Calculated properties

Crystal & System & Method & Remark & Result \\
\hline
an O vacancy near the interface of Al2O3 on Al0.25Ga0.75N(0001) & 0.8 Å into the amorphous Al2O3 from interface 1, the Ga face, (0001), of Al0.25Ga0.75N against Al2O3, total charge 0, reaction: the O vacancy + H2 → 2 H on its cations & HSE06 hybrid DFT & one path at one site in one model; an end point may not be fully relaxed; not checked against measurements & energy of the initial state relative to the neutral site alone and H2 in the gas 0.95 eV \\
regular In–O bond near the interface between amorphous InGaZnO$_{4}$ and amorphous SiO$_{2}$ on top of it & 1.8 Å into the amorphous InGaZnO4 from interface 1, total charge 0, reaction: In-O + H2 → In-H + H-O & HSE06 hybrid DFT & one path at one site in one model; not checked against measurements & energy of the initial state relative to the neutral site alone and H2 in the gas 0.88 eV; energy of the transition state relative to the neutral site alone and H2 in the gas 1.14 eV; energy of the final state relative to the neutral site alone and H2 in the gas 1.00 eV \\
V_O defect in the interface region of a-Al$_{2}$O$_{3}$ on a-InGa$_{3}$Zn$_{2}$O$_{8}$ & 4.9 Å into the amorphous InGa3Zn2O8 from interface 1, total charge 0, reaction: the O vacancy + H2 → 2 H on its cations & HSE06 hybrid DFT & one path at one site in one model; not checked against measurements & energy of the initial state relative to the neutral site alone and H2 in the gas 0.35 eV; energy of the transition state relative to the neutral site alone and H2 in the gas 1.24 eV; energy of the final state relative to the neutral site alone and H2 in the gas 0.13 eV \\
regular Hf–O bond near the interface between amorphous In$_{3}$GaZn$_{2}$O$_{8}$ and amorphous HfO$_{2}$ on top of it & 1.7 Å into the amorphous HfO2 from interface 1, total charge 0, reaction: among the atoms of Hf-O + H2, a step that breaks Zn-O and H-H and forms In-H, Zn-O and O-H & r2SCAN+rVV10 & one path at one site in one model; not checked against measurements & energy of the initial state relative to the neutral site alone and H2 in the gas 0.10 eV; energy of the final state relative to the neutral site alone and H2 in the gas 0.00 eV \\
O vacancy near the interface of SiO$_{2}$ on polar 4H-SiC surfaces & 5.2 Å into the amorphous SiO2 from interface 1, the Si face, (0001), of 4H-SiC against SiO2, total charge 0, reaction: Si-Si + H2 → Si-H + H-Si & RPBE & one path at one site in one model; not checked against measurements & energy of the initial state relative to the neutral site alone and H2 in the gas 0.38 eV; energy of the transition state relative to the neutral site alone and H2 in the gas 2.61 eV; energy of the final state relative to the neutral site alone and H2 in the gas -0.30 eV \\
a regular Al-Sn bond near the interface of amorphous Al2O3 on SnO(001) & 0.7 Å into the SnO from interface 1, total charge 0, reaction: Al-Sn + H2 → Al-H + H-Sn & HSE06+D3(BJ) & one path at one site in one model; the reactants have a lower arrangement; not checked against measurements & energy of the initial state relative to the neutral site alone and H2 in the gas -0.09 eV \\
V_O defect in the interface region of a-HfO$_{2}$ on a-InGaZnO$_{4}$ & 2.0 Å into the amorphous InGaZnO4 from interface 2, total charge 0, reaction: the O vacancy + H2 → 2 H on its cations & RPBE & one path at one site in one model; not checked against measurements & energy of the initial state relative to the neutral site alone and H2 in the gas 0.91 eV; energy of the transition state relative to the neutral site alone and H2 in the gas 1.81 eV; energy of the final state relative to the neutral site alone and H2 in the gas 0.87 eV \\
regular Ga–O bond near the interface between amorphous InGaZn$_{4}$O$_{7}$ and amorphous HfO$_{2}$ on top of it & 2.1 Å into the amorphous InGaZn4O7 from interface 1, total charge 0, reaction: Ga-O + H2 → Ga-H + H-O & RPBE & one path at one site in one model; not checked against measurements & energy of the initial state relative to the neutral site alone and H2 in the gas 1.69 eV; energy of the transition state relative to the neutral site alone and H2 in the gas 1.91 eV \\
V_O defect in the interface region of a-HfO$_{2}$ on a-InGa$_{3}$Zn$_{2}$O$_{8}$ & 0.7 Å into the amorphous InGa3Zn2O8 from interface 1, total charge 0, reaction: the O vacancy + H2 → 2 H on its cations & r2SCAN+rVV10 & one path at one site in one model; an end point may not be fully relaxed; not checked against measurements & energy of the initial state relative to the neutral site alone and H2 in the gas 0.17 eV \\
V_O near the SiO$_{2}$/Si$_{0.5}$Ge$_{0.5}$(001) interface, Si$_{0.5}$Ge$_{0.5}$ strained to Si & 0.9 Å into the Si0.5Ge0.5 from interface 1, total charge 0, reaction: Si-Si + H2 → Si-H + H-Si & r2SCAN meta-GGA & one path at one site in one model; the reactants have a lower arrangement; not checked against measurements & energy of the initial state relative to the neutral site alone and H2 in the gas 0.18 eV \\
regular Si–O bond near the interface between amorphous SiO$_{2}$ and amorphous ZrO$_{2}$ on top of it & 1.4 Å into the amorphous SiO2 from interface 1, total charge 0, reaction: Si-O + H2 → Si-H + H-O & r2SCAN+rVV10 & one path at one site in one model; not checked against measurements & energy of the initial state relative to the neutral site alone and H2 in the gas -0.12 eV; energy of the transition state relative to the neutral site alone and H2 in the gas 3.83 eV \\
regular Al–O bond near the interface between amorphous SiO$_{2}$ and amorphous Al$_{2}$O$_{3}$ on top of it & 0.6 Å into the amorphous Al2O3 from interface 1, total charge 0, reaction: Al-O + H2 → Al-H + H-O & RPBE & one path at one site in one model; not checked against measurements & energy of the initial state relative to the neutral site alone and H2 in the gas 0.55 eV; energy of the transition state relative to the neutral site alone and H2 in the gas 2.50 eV; energy of the final state relative to the neutral site alone and H2 in the gas 1.68 eV \\
V_O defect in the interface region of a-HfO$_{2}$ on a-Al$_{2}$O$_{3}$ & 1.9 Å into the amorphous HfO2 from interface 1, total charge 0, reaction: the O vacancy + H2 → 2 H on its cations & r2SCAN meta-GGA & one path at one site in one model; not checked against measurements & energy of the initial state relative to the neutral site alone and H2 in the gas 0.12 eV; energy of the transition state relative to the neutral site alone and H2 in the gas 0.22 eV; energy of the final state relative to the neutral site alone and H2 in the gas -1.18 eV \\
regular Hf–O bond near the interface between amorphous In$_{2}$O$_{3}$ and amorphous HfO$_{2}$ on top of it & 2.0 Å into the amorphous HfO2 from interface 1, total charge 0, reaction: Hf-O + H2 → Hf-H + H-O & HISS & one path at one site in one model; may include a change elsewhere in the stack; not checked against measurements & energy of the initial state relative to the neutral site alone and H2 in the gas 0.53 eV; energy of the transition state relative to the neutral site alone and H2 in the gas 1.48 eV; energy of the final state relative to the neutral site alone and H2 in the gas 0.87 eV \\
regular Hf–O bond near the interface between amorphous SiO$_{2}$ and amorphous HfO$_{2}$ on top of it & 2.1 Å into the amorphous HfO2 from interface 1, total charge 0, reaction: Hf-O + H2 → Hf-H + H-O & r2SCAN meta-GGA & one path at one site in one model; not checked against measurements & energy of the initial state relative to the neutral site alone and H2 in the gas 0.32 eV; energy of the transition state relative to the neutral site alone and H2 in the gas 2.25 eV; energy of the final state relative to the neutral site alone and H2 in the gas 1.97 eV \\
a regular Al-O bond near the interface of amorphous Al2O3 on bixbyite In2O3(001) & 2.0 Å into the amorphous Al2O3 from interface 2, total charge 0, reaction: Al-O + H2 → Al-H + H-O & RPBE & one path at one site in one model; may include a change elsewhere in the stack; an end point may not be fully relaxed; the path dips below its start; not checked against measurements & energy of the initial state relative to the neutral site alone and H2 in the gas 2.76 eV \\
regular In–O bond near the interface between amorphous InGaZnO$_{4}$ and amorphous Al$_{2}$O$_{3}$ on top of it & 3.3 Å into the amorphous InGaZnO4 from interface 2, total charge 0, reaction: In-O + H2 → In-H + H-O & HISS & one path at one site in one model; may include a change elsewhere in the stack; not checked against measurements & energy of the initial state relative to the neutral site alone and H2 in the gas 0.31 eV; energy of the transition state relative to the neutral site alone and H2 in the gas 1.36 eV \\
V_O defect in the interface region of a-Al$_{2}$O$_{3}$ on a-InGaZn$_{4}$O$_{7}$ & 6.7 Å into the amorphous InGaZn4O7 from interface 2, total charge 0, reaction: the O vacancy + H2 → 2 H on its cations & r2SCAN+rVV10 & one path at one site in one model; not checked against measurements & energy of the initial state relative to the neutral site alone and H2 in the gas 0.52 eV; energy of the transition state relative to the neutral site alone and H2 in the gas 1.28 eV \\
near-interfacial V_O center in the Al$_{2}$O$_{3}$ (amorphous)/β-Ga$_{2}$O$_{3}$($\bar{2}$01) stack & 1.1 Å into the amorphous Al2O3 from interface 1, total charge 0, reaction: the O vacancy + H2 → 2 H on its cations & HISS & one path at one site in one model; not checked against measurements & energy of the initial state relative to the neutral site alone and H2 in the gas 1.40 eV; energy of the transition state relative to the neutral site alone and H2 in the gas 1.82 eV; energy of the final state relative to the neutral site alone and H2 in the gas -0.99 eV \\
O vacancy near the interface of a-HfO$_{2}$ on ML WSe$_{2}$ & 2.0 Å into the amorphous HfO2 from interface 1, total charge 0, reaction: the O vacancy + H2 → 2 H on its cations & r2SCAN+rVV10 & one path at one site in one model; the start was held apart, and is no minimum; the H2 is bound to the site; not checked against measurements & energy of the initial state relative to the neutral site alone and H2 in the gas -0.16 eV \\
a regular Al-O bond near the interface of Al2O3 on Ga-terminated GaAs(001) & 1.2 Å into the amorphous Al2O3 from interface 1, the upper cation-terminated (001) face of GaAs against Al2O3, total charge 0, reaction: Al-O + H2 → Al-H + H-O & r2SCAN+rVV10 & one path at one site in one model; not checked against measurements & energy of the initial state relative to the neutral site alone and H2 in the gas 0.48 eV; energy of the transition state relative to the neutral site alone and H2 in the gas 1.26 eV; energy of the final state relative to the neutral site alone and H2 in the gas 1.01 eV \\
GeO$_{2}$/Ge(001) interface with a nearby oxygen vacancy & 2.1 Å into the amorphous GeO2 from interface 1, total charge 0, reaction: Ge-Ge + H2 → Ge-H + H-Ge & r2SCAN+rVV10 & one path at one site in one model; may include a change elsewhere in the stack; not checked against measurements & energy of the initial state relative to the neutral site alone and H2 in the gas 0.08 eV; energy of the transition state relative to the neutral site alone and H2 in the gas 2.61 eV; energy of the final state relative to the neutral site alone and H2 in the gas 0.64 eV \\
regular Si-N bond near the interface of nitrided SiO2 on Si(001) & 1.5 Å into the amorphous SiO2 from interface 1, total charge 0, reaction: Si-N + H2 → Si-H + H-N & HISS & one path at one site in one model; may include a change elsewhere in the stack; the reactants have a lower arrangement; not checked against measurements & energy of the initial state relative to the neutral site alone and H2 in the gas 0.39 eV \\
S vacancy near the interface of a-HfO$_{2}$ on ML WS$_{2}$ & 1.5 Å into the monolayer WS2 from interface 1, total charge 0, reaction: the S vacancy + H2 → 2 H on its cations & HSE06+D3(BJ) & one path at one site in one model; not checked against measurements & energy of the initial state relative to the neutral site alone and H2 in the gas 0.08 eV; energy of the transition state relative to the neutral site alone and H2 in the gas 0.65 eV; energy of the final state relative to the neutral site alone and H2 in the gas -0.61 eV \\